Simulation summary

formula  symmetry  case  functional  remark  result
Fe4Pd  I4/mmm  -  PET-OMat-S (machine-learned potential)  without LO-TO splitting  maximum zone-center phonon frequency (no LO-TO splitting) 274 cm^-1
Sr2PdO3  #71  under biaxial strain of -0.75% in the (100) plane  MACE-MPA-0 (machine-learned potential)  -  strain energy 1.387 meV atom⁻¹; avg. in-plane stress (+ = tension) -1.913 GPa
ordered In0.25Ga0.25Al0.5Sb  #156  ordered, space group P3m1, 10% unlike pairs  PBEsol  -  energy relative to the P3m1 ordering with 20% unlike pairs -1.037 meV atom⁻¹
lithium osmate  #167  under biaxial strain of +0.75% in the (0001) plane  LAK  -  cell volume per atom 10 A^3/atom
SnHgSeTe  #160  -  PET-OMAD-S (machine-learned potential)  -  lowest optical-branch frequency at the BZ center (negative for an imaginary mode) 61.31 cm^-1
PtPd3Ge2Si2  Pm  +4.5% shear strain between [010] and [001]  revTPSS  -  mean density of states in a window of roughly ±0.2 eV centred on EF 0.260 states/eV per atom
HfVRe  #74  under uniaxial strain of +2% in the [100] direction, other dimensions fixed  optB88-vdW  -  mean density of states in a window of roughly ±0.2 eV centred on EF 0.535 states/eV per atom
Mg2AuCu3  R-3m  -  EAM (force field)  -  elastic stiffness c44 33.20 GPa
Cu2CdHfO4  #99  -  PBE  doubtful: it includes the strain energy of another functional's geometry  E_f -1.2 eV per atom
ordered Rb0.5K0.5H2N  #6  uniaxial strain ε = +1.5% along [100]  PBEsol  -  me* 0.40 m0
Li2V3WO8  #15  -  PBE+U  -  maximum local spin moment 1.860 Bohr magnetons
Li2SrNb2O7  #139  under biaxial strain of -1% in the (001) plane  PET-OMat-S (machine-learned potential)  -  strain energy 2.455 meV atom⁻¹; avg. in-plane stress (+ = tension) -3.205 GPa
Fe3CoB4  #21  -  PBEsol  -  volumetric mass density 7.221 g/cm^3; average nearest-neighbor distance ⟨dNN⟩ 1.949 angstrom; a-axis length 4.106 angstrom; length of lattice vector b 14.69 angstrom; unit cell dimension c 4.113 angstrom
Ga2TeSe  -  sheet, +1% uniaxial strain along a shortest lattice vector  PBE  -  average nearest-neighbor distance ⟨dNN⟩ 2.537 angstrom; geometric thickness (center to center of the outermost atoms) 4.897 angstrom; shortest bond length from Se to its first coordination sphere 2.545 angstrom; longest Se bond length in the first coordination shell 2.558 angstrom; resulting in-plane strain in the transverse direction -0.221 %
ordered In0.25Ga0.75P  #160  uniaxial strain ε = +2.4% along [1-100]  GW (G₀W₀@PBE)  -  calculated minimum direct band gap 1.495 eV
Ga6Se5S  -  sheet  PBEsol  -  calculated bandgap energy 2.1 eV